Computed values

magnesium-doped 4H-SiC (P6_3mc) with [Mg_C] = 7.6×10²⁰ cm⁻³ (1.56% of that sublattice), dopants neutral and periodically repeated, site with 4 Si nearest neighbours (hexagonal), cell held at the undoped r2SCAN lattice, Wyckoff site symmetry m, SOC off by TASK on r2SCAN geometries (remark: not checked against measurements; another form is close in energy, and other methods may prefer it) → total spin moment per impurity 2 μB, Mg magnetic moment 0.10 μB, spin moment on the atoms adjacent to Mg 0.58 μB
SnO2 (P42/mnm) heavily doped with V to 1.1×10²¹ cm⁻³ (4.17% substitution of Sn), periodic dopants in the neutral charge state, lattice vectors of the r2SCAN-relaxed undoped host, spin-orbit effects omitted by r2SCAN (remark: not checked against measurements) → total spin moment per impurity 1 μB, V magnetic moment 1.01 μB, spin moment on the atoms adjacent to V -0.12 μB
In2O3 (Ia-3) with Re on 3.12% of the In sites (9.5×10²⁰ cm⁻³), periodic array of neutral dopants, site beside 6 O, at the undoped r2SCAN lattice, site symmetry -3, no spin-orbit coupling by LAK on r2SCAN geometries (remark: not checked against measurements) → total spin moment per impurity 3.01 μB, Re magnetic moment 2.46 μB, spin moment on the atoms adjacent to Re 0.15 μB
W-substituted α-Ga2O3 (R-3c, 1.56% W on the Ga site, 6.5×10²⁰ cm⁻³), periodic dopants in the neutral charge state, lattice vectors of the r2SCAN-relaxed undoped host, spin-orbit effects omitted by r2SCAN (remark: not checked against measurements) → total spin moment per impurity 2.93 μB, W magnetic moment 2.22 μB, spin moment on the atoms adjacent to W 0.13 μB
β-Ga2O3 (C2/m) with Nb on 1.67% of the Ga sites (6.3×10²⁰ cm⁻³), periodic array of neutral dopants, site beside 6 O, at the undoped r2SCAN lattice, site symmetry m, no spin-orbit coupling by LAK on r2SCAN geometries (remark: not checked against measurements; dopant states pin the Fermi level, so the carrier count is an estimate) → total spin moment per impurity 1.2 μB, Nb magnetic moment 0.93 μB, spin moment on the atoms adjacent to Nb 0.01 μB
3C-SiC (F-43m) with Tl on 3.12% of the Si sites (1.5×10²¹ cm⁻³), periodic array of neutral dopants, at the undoped r2SCAN lattice, no spin-orbit coupling by HSE06 on r2SCAN geometries (remark: not checked against measurements; its carriers are neither clearly free nor bound) → total spin moment per impurity 1 μB, Tl magnetic moment 0.07 μB, spin moment on the atoms adjacent to Tl 0.30 μB
AlP (F-43m) with Ge on 6.25% of the Al sites (1.5×10²¹ cm⁻³), periodic array of neutral dopants, at the undoped r2SCAN lattice, no spin-orbit coupling by LAK on r2SCAN geometries (remark: not checked against measurements; its carriers are neither clearly free nor bound) → total spin moment per impurity 0.80 μB, Ge magnetic moment 0.15 μB, spin moment on the atoms adjacent to Ge 0.17 μB